Formula; System; Functional; Remark; Result
hydroxylated monoclinic HfO2(-111), with 2.3 terminal OH and 2.3 bridging OH per nm²; "surface O atom (bonded to H and Hf, and to In of the adsorbate; 0.1 Å above the adsorbate-free surface's top heavy atom) beside intact adsorbed InCl3, coverage 0.76 per nm²"; r2SCAN+rVV10; -; "d(O–H) 0.96 Å; d(O–Hf) 2.11 Å; bond length between surface O and adsorbate In 2.12 Å"
a-Ta2O5 (4.7 OH/nm²); "surface O atom (bonded to H and Ta, and to Ta of the adsorbate; level with the adsorbate-free surface's top heavy atom) beside the adsorbed product of the step O-H* + O-Ta(NMe2)4* → (O)2Ta(NMe2)3* + HNMe2 (earlier: Ta(NMe2)5 binds at O-H and loses NMe2 as HNMe2), surface coverage 0.79 nm⁻²"; r2SCAN+rVV10; "one small patch, and a learned potential made the glass; the surface is metastable, as it has a lower form; the product may have lower forms"; "d(O–H) 0.96 Å; d(O–Ta) 2.11 Å; bond length between surface O and adsorbate Ta 2.25 Å"
silicon (100) surface (2×1) whose dimers each carry one hydrogen atom and one OH group, with all the groups on the same side of the row; "surface O atom (bonded to H and Si, and to Hf of the adsorbate; donating an H bond to N; 0.1 Å above the adsorbate-free surface's top heavy atom) beside intact adsorbed Hf(NEtMe)4, surface coverage 0.42 nm⁻²"; r2SCAN+rVV10; "the surface is metastable, as it has a lower form; at best metastable, as a reacted form is lower"; "d(O–H) 1.02 Å; d(O–Si) 1.67 Å; bond length between surface O and adsorbate Hf 2.55 Å; H-to-acceptor separation in the H bond donated to nitrogen 1.65 Å"
pristine (101) facet of anatase TiO2; "O atom (bonded to H and C; donating an H bond to O) of intact adsorbed CF3COOH, surface coverage 0.86 nm⁻²"; r2SCAN+rVV10; -; "d(O–H) 1.05 Å; d(O–C) 1.28 Å; H-to-acceptor separation in the H bond donated to oxygen 1.45 Å; z coordinate relative to the highest non-hydrogen atom of the slab without adsorbate 1.9 Å"
α-cristobalite SiO2(101) with 4.9 single silanols per nm²; "surface O atom (bonded to H and Si, and to Hf of the adsorbate; donating an H bond to O; 0.1 Å above the adsorbate-free surface's top heavy atom) beside the adsorbed product of the step O-Hf(NEtMe)3* + O → O-HfO(NEtMe)2* + NEtMe (earlier: Hf(NEtMe)4 binds at O-H and loses NEtMe as HNEtMe), coverage 0.61 per nm²"; r2SCAN+rVV10; the product may have lower forms; "d(O–H) 1.00 Å; d(O–Si) 1.65 Å; bond length between surface O and adsorbate Hf 2.43 Å; H-to-acceptor separation in the H bond donated to oxygen 1.73 Å"
hydroxylated (0001) surface of hexagonal La2O3 with 10.0 OH groups per nm²; "O atom (in C6H17HfN2O; bonded to H and Hf, and to La of the surface; accepting an H bond from O) of the adsorbed product of the step O-Hf(NEtMe)3* + H2O → O-Hf(NEtMe)2(OH)* + HNEtMe (earlier: Hf(NEtMe)4 binds at O-H and loses NEtMe as HNEtMe), surface coverage 0.83 nm⁻²"; r2SCAN+rVV10; "one of several forms of this termination; the surface is metastable, as it has a lower form; the product may have lower forms"; "d(O–H) 0.96 Å; d(O–Hf) 2.08 Å; O–La bond length to the surface 2.94 Å; d(H···A) of the H-bond accepted from O 2.02 Å; z coordinate relative to the highest non-hydrogen atom of the slab without adsorbate 1.3 Å"
bare (111)-oriented rhodium surface; "O atom (in OH; bonded to H, and to 3 Rh of the surface) of the adsorbed product of the step H2O → OH* + H* (H2O dissociates at a bond to H), surface coverage 1.01 nm⁻²"; r2SCAN+rVV10; the product may have lower forms; "d(O–H) 0.96 Å; O–Rh bond length to the surface 2.14 Å; z coordinate relative to the highest non-hydrogen atom of the slab without adsorbate 1.5 Å"
Ir(111), with a quarter layer of O in fcc hollows (2×2); "surface O atom (bonded to H, and to Si of the adsorbate; 1.9 Å above the adsorbate-free surface's top heavy atom) beside reacted SiH3(NMe2) (split into C2H7NSi (on Ir and O), H (on Ir) and OH (with O from the slab, with no bond to the surface)), coverage 0.98 per nm²"; r2SCAN+rVV10; other products may be lower; "d(O–H) 0.96 Å; bond length between surface O and adsorbate Si 1.64 Å"